DFT results

compound; case; theory; remark; work function shift ΔΦ on coating [eV]
Rh(111) (clean surface); ordered monolayer of the alcohol C12H26O (R-OH → RO* + ½ H2, R = dodecyl), areal density 4.6 nm⁻², 2-molecule supercell; BEEF-vdW on rev-vdW-DF2 geometries; "this kind of calculation missed its lab check; such changes were mostly too negative"; -1.64